Computed values

Formula, Symmetry, System, Theory, Result
Cs3MnF7, P4/mbm, wavelength: 193, HSE06 with independent particles, α at 193 nm based on the HSE06 electronic structure 7.07 per μm; electronic contribution to the relative permittivity from HSE06 bands at the independent-particle level 2.46; Abbe number ν_d calculated with HSE06 bands 53.6
rutile iron(II) fluoride, -, wavelength: 193, HSE06 with independent particles, α at 193 nm based on the HSE06 electronic structure 3.70 per μm; electronic contribution to the relative permittivity from HSE06 bands at the independent-particle level 2.28; Abbe number ν_d calculated with HSE06 bands 68.1
La3AlO6, Ia-3, wavelength: 193, HSE06 with independent particles, α at 193 nm based on the HSE06 electronic structure 15.28 per μm; electronic contribution to the relative permittivity from HSE06 bands at the independent-particle level 3.72